Computed values

Ca2Ni2Cu (Immm) / r2SCAN+rVV10 / width of the hyperbolic range of photon energy: 0.00 eV / chroma C*: 1 / lightness L*: 76 / redness a*: 1 / yellowness b*: -1 / least plasma energy over polarisations: 3.44 eV
312 MAX phase Ti3SnC2 / r2SCAN meta-GGA / width of the hyperbolic range of photon energy: 0.00 eV / chroma C*: 2 / lightness L*: 74.7 / redness a*: -1 / yellowness b*: 1 / least plasma energy over polarisations: 3.46 eV
FePd8 (I4/mmm) / r2SCAN meta-GGA / width of the hyperbolic range of photon energy: 0.00 eV / chroma C*: 3 / lightness L*: 87 / redness a*: 0.00 / yellowness b*: 3 / least plasma energy over polarisations: 5.86 eV
NdAu6Si2 (P4/mmm) / r2SCAN meta-GGA / width of the hyperbolic range of photon energy: 0.00 eV / chroma C*: 4.2 / lightness L*: 78 / redness a*: 2 / yellowness b*: 4 / least plasma energy over polarisations: 5.23 eV
Co5Si2B (I4/mcm) / r2SCAN meta-GGA / width of the hyperbolic range of photon energy: 0.00 eV / chroma C*: 1 / lightness L*: 75 / redness a*: 1 / yellowness b*: 1 / least plasma energy over polarisations: 2.07 eV
La2BiN (P4/nmm) / r2SCAN meta-GGA / width of the hyperbolic range of photon energy: 0.00 eV / chroma C*: 1 / lightness L*: 67 / redness a*: -1 / yellowness b*: -1 / share of sunlight that a flat surface absorbs: 64 %
Nb2Te (C2/m) / r2SCAN meta-GGA / width of the hyperbolic range of photon energy: 0.00 eV / chroma C*: 3 / lightness L*: 78 / redness a*: 1 / yellowness b*: 3 / least plasma energy over polarisations: 2.39 eV
Cr3Si-type Nb3Si / r2SCAN meta-GGA / width of the hyperbolic range of photon energy: 0.00 eV / chroma C*: 5 / lightness L*: 80 / redness a*: -2 / yellowness b*: 4 / least plasma energy over polarisations: 4.00 eV
CaAg2Ga (Pnma) / r2SCAN meta-GGA / width of the hyperbolic range of photon energy: 0.00 eV / chroma C*: 2 / lightness L*: 83 / redness a*: -1 / yellowness b*: -2 / least plasma energy over polarisations: 2.17 eV
MgZr3Co8 (R3m) / r2SCAN meta-GGA / width of the hyperbolic range of photon energy: 0.00 eV / chroma C*: 2 / lightness L*: 80.2 / redness a*: 2 / yellowness b*: 0.0 / least plasma energy over polarisations: 2.65 eV
MgPt7 (Fm-3m) / r2SCAN meta-GGA / width of the hyperbolic range of photon energy: 0.00 eV / chroma C*: 7 / lightness L*: 89 / redness a*: 1 / yellowness b*: 7 / least plasma energy over polarisations: 7.00 eV
Rh2InSi (Pmmn) / r2SCAN meta-GGA / width of the hyperbolic range of photon energy: 0.00 eV / chroma C*: 6 / lightness L*: 76 / redness a*: -1 / yellowness b*: 6 / least plasma energy over polarisations: 3.59 eV
TiTa6Mo5 (P4/mmm) / r2SCAN+rVV10 / width of the hyperbolic range of photon energy: 0.00 eV / chroma C*: 2 / lightness L*: 79 / redness a*: 0.00 / yellowness b*: 2 / least plasma energy over polarisations: 5.14 eV
D024 TiPd3 (P6_3/mmc) / r2SCAN meta-GGA / width of the hyperbolic range of photon energy: 0.00 eV / chroma C*: 3 / lightness L*: 85 / redness a*: 1 / yellowness b*: 2 / least plasma energy over polarisations: 2.28 eV
Ti8Al4CN3 (P-3m1) / r2SCAN meta-GGA / width of the hyperbolic range of photon energy: 0.00 eV / chroma C*: 4 / lightness L*: 74 / redness a*: -3 / yellowness b*: -3 / least plasma energy over polarisations: 2.20 eV
Sc5Al4 (P63/mcm) / r2SCAN meta-GGA / width of the hyperbolic range of photon energy: 0.00 eV / chroma C*: 7 / lightness L*: 77 / redness a*: 5 / yellowness b*: 6 / least plasma energy over polarisations: 1.61 eV
La2CuBi4 (P-4m2) / r2SCAN meta-GGA / width of the hyperbolic range of photon energy: 0.22 eV / chroma C*: 2 / lightness L*: 71 / redness a*: 0.00 / yellowness b*: -2 / least plasma energy over polarisations: 1.77 eV
ZrMn6Sn6 (P6/mmm) / r2SCAN meta-GGA / width of the hyperbolic range of photon energy: 0.00 eV / chroma C*: 2 / lightness L*: 78.8 / redness a*: -1 / yellowness b*: 2 / least plasma energy over polarisations: 1.65 eV
Sb2S (P-3m1) / r2SCAN+D4 / width of the hyperbolic range of photon energy: 0.00 eV / chroma C*: 2 / lightness L*: 79 / redness a*: -1 / yellowness b*: -1 / share of sunlight that a flat surface absorbs: 51 %
Sc3Hf2N4 (P-3m1) / r2SCAN meta-GGA / width of the hyperbolic range of photon energy: 0.00 eV / chroma C*: 26 / lightness L*: 80 / redness a*: 1 / yellowness b*: 26 / least plasma energy over polarisations: 2.28 eV
Y4HgTe3 (R-3m) / r2SCAN+rVV10 / width of the hyperbolic range of photon energy: 0.00 eV / chroma C*: 22 / lightness L*: 65 / redness a*: 10 / yellowness b*: 20 / least plasma energy over polarisations: 3.24 eV
Re3Rh (P6_3/mmc) / r2SCAN meta-GGA / width of the hyperbolic range of photon energy: 0.00 eV / chroma C*: 5 / lightness L*: 77.6 / redness a*: 2 / yellowness b*: -5 / least plasma energy over polarisations: 5.30 eV
TiNi6Ga (P4/mmm) / r2SCAN meta-GGA / width of the hyperbolic range of photon energy: 0.00 eV / chroma C*: 5 / lightness L*: 84.7 / redness a*: 3 / yellowness b*: 3 / least plasma energy over polarisations: 3.03 eV
La2Pd4GaGe3 (P-4m2) / r2SCAN meta-GGA / width of the hyperbolic range of photon energy: 0.00 eV / chroma C*: 11 / lightness L*: 76 / redness a*: 1 / yellowness b*: 11 / least plasma energy over polarisations: 3.07 eV